DFT results

## Mo((CH3)3CN)2Cl2 adsorbed on Mo(110) precovered with 6.8 Cl per nm², simulation cell of 1.75 nm² in the surface plane
RPBE//rev-vdW-DF2 results
remark: the same calculation in rev-vdW-DF2 missed its lab check on clean surfaces; a ligand has nearly left the adsorbed molecule; an adsorbed state may be short-lived; it may split as it lands
E_ads − E_ads(clean surface), positive if weaker: 4.08 eV